Simulation summary

compound, space group, case, method, remark, result
IrSi (iridium monosilicide), #62, "vacancy-mediated nickel diffusion, Ir-site species + V_Ir pair, cell setting b < a < c, chemical-potential range cut off by elemental precipitation or spontaneous vacancies, stability against other compounds not imposed", RPBE on r²SCAN geometries, the same calculation in r2SCAN missed its lab check; an upper bound; diffusion in real samples may be far faster, Ir-rich activation energy for diffusion via equilibrium vacancies 4.36 eV; Si-rich activation energy for diffusion via equilibrium vacancies 3.04 eV
breaking of the In–P bond in the InP model compound In(OH)2(H2O)-PH2 by ethanoic acid under aqueous conditions, -, "3 additional explicit waters, etchant concentration 1 mol/L, via initial coordination of the entering group to the metal", ωB97M-V/C-PCM//B3LYP-D4, "this method missed its lab check; the change with temperature is unreliable; the metal has fewer neighbors than in many solids, so may react far more easily than its film; the metal may hold too few waters; ωB97M-V's barriers on metals are below measured ones", log10 of the per-bond transition state theory rate in s⁻¹ at 80 °C in 1 M etchant -1.4
"cerium-doped HfO2, orthorhombic, space group Pbcn (No. 60), 12.5% cation-site doping", -, "-2% biaxial strain relative to the polar phase's (001) plane, lowest-energy orientation for this phase, one Hf28Ce4O64 SQS cell", r²SCAN+rVV10, not checked against measurements, energy referenced to the polar Pca21 film 28.5 meV per formula unit
the reaction ZrCp2Cl2* + SiCl3* → ZrCp2Cl* + SiCl4* on Si-terminated ZrSi2(021) (axes c < a < b), -, -, harmonic transition-state theory on optB88-vdW//rev-vdW-DF2, the same calculation in rev-vdW-DF2 missed its lab check on barriers; a lower minimum than the products' lies just after the saddle, "log10 of the reverse rate constant in s⁻¹ at 300 °C, per site at unit coverages 12.7"
cubic yttrium(III) oxide, #206, "defect pair of a calcium dopant on an yttrium site and a hafnium dopant on an yttrium site, S = 1/2 center of charge -1 and roughly C1 symmetry, on one Y site coordinated by 6 O at 2.28 Å on average and another by 6 O at 2.28 Å on average", PBEsol on HSE06 geometries, -, net unpaired spin on all calcium atoms combined 0.00 electrons; net unpaired spin on all hafnium atoms combined 0.01 electrons; net unpaired spin on all oxygen atoms combined 0.40 electrons; net unpaired spin on all yttrium atoms combined 0.59 electrons
amorphous Ga-Zn oxide (Ga:Zn = 1:5), -, "Ga atom (neighbours O at 1.82, 1.83, 1.90 and 1.92 Å; nearest metal Zn at 2.81 Å), defect-free, quenched sample 5", LAK ΔSCF on r²SCAN geometries, not checked against measurements; a learned potential made the glass, Ga 2p core-level shift (CLS) from the mean Ga binding energy in the pristine film 0.15 eV
intermediate in the aqueous oxidation of the Si-H bond of Si(SiH3)3-H (a cluster model of silicon) by HO2⁻, -, "4 further explicit waters, etchant at 1 mol/L, multistep oxidation; at this point: adduct", B3LYP-D4/C-PCM, -, Si(central)–H(leaving) bond length 1.586 Å; new-bond length d(Si–O) 1.953 Å; angle θ between the newly formed bond and the bond to the leaving group (LG) 175 °
AuAl2 (gold dialuminide), #225, "fluorite, sheared on the (001) plane in the [110] direction, all other stresses relaxed to zero", r²SCAN, past the first instability in r2SCAN, strain normal to the shear plane at 28% shear strain -3.4 %
perovskite BaTiO3 with 1 Ba replaced by Ca and 1 Ti by Zr in a supercell of 8 formula units, -, "single-domain crystal at 0 K modeled by one zero-stress SQS, strain held fixed, space group R3m, pseudocubic lattice constants a ≤ b ≤ c", DFT-LDA, "the same calculation in r2SCAN+rVV10 missed its lab check; the field probably drives it into or near another form; the cell is polar, so this may be a frozen ferroelectric's response", "dielectric constant along c between fields of ±1 MV/cm 102; field-induced polarization at 1 MV/cm along c (stiffer field polarity) 5.45 μC/cm2; capacitive energy density on charging to 1 MV/cm along +c or −c, whichever is dielectrically stiffer 2.57 J/cm³; induced dipole moment per unit volume at 1 MV/cm along +c or −c, whichever is dielectrically softer 12.37 μC/cm2; stored energy density at 1 MV/cm along c (softer field polarity) 8.09 J/cm³"
gaseous CoCp(SMe2), -, name: (cyclopentadienyl)(dimethyl sulfide)cobalt, G0W0@ωB97X-D3(BJ)//ωB97X-D3(BJ), not checked against measurements, "BE of occupied level 7 (levels counted from the highest, degeneracies grouped) 8.1 eV; BE of occupied level 8 (levels counted from the highest, degeneracies grouped) 8.2 eV; BE of occupied level 9 (levels counted from the highest, degeneracies grouped) 9.1 eV; BE of occupied level 10 (levels counted from the highest, degeneracies grouped) 9.4 eV; BE of occupied level 11 (levels counted from the highest, degeneracies grouped) 10.0 eV; BE of occupied level 12 (levels counted from the highest, degeneracies grouped) 10.2 eV"
amorphous In-Ga oxide (In:Ga = 1:2), -, "H atom (neighbours Ga at 1.63 Å (which has 3 O), In at 2.27 Å (5 O); nearest O at 2.63 and 2.65 Å) at an O vacancy holding one H (charge 0; as H on metal; the missing O was bonded to 3 Ga; nearest metals Ga at 1.6 Å, Ga at 1.9 Å, Ga at 2.3 Å, In at 3.3 Å and In at 3.7 Å)", HSE06 on r²SCAN geometries, not checked against measurements; a learned potential made the glass; it may ionize in a larger cell; this form is never the stable one in HSE06, Fermi contact term of the ¹H hyperfine interaction 161 MHz; smallest-magnitude principal value of the ¹H hyperfine tensor 157 MHz; second-strongest principal hyperfine coupling to the hydrogen-1 nucleus 159 MHz; principal value of A(¹H) with the largest magnitude 168 MHz
"amorphous HfO2 with 6.7 OH per nm², then modified (OH replaced by F: 5.0 per nm²)", -, "recoil ejection of HfF from the surface, kick along the outward normal to the group HfF as a whole with ligands that it shared with its neighbours, which has 5 Hf-O and 1 F-Hf bonds to the surface and whose Hf lies 4.36 Å below the highest atom, 1.19 nm² cell at 0 K", PBEsol on r²SCAN geometries, not checked against measurements; a learned potential made the glass, single-point removal energy of neutral HfF with no geometry optimization 19.69 eV